Computed values

## trigonal WHf2S5Te in P3m1
LDA results
ΔHf: -1.1 eV per atom

## Ta2ZrCN2 in P3m1
r²SCAN results
ΔHf: -1.2 eV per atom

## La2Sr2S3OCl2 in Pm
MACE-MPA-0 (machine-learned potential) results
ΔHf: -2.4 eV per atom

## HfTi2InB in P4/mmm
TM results
ΔHf: -0.4 eV per atom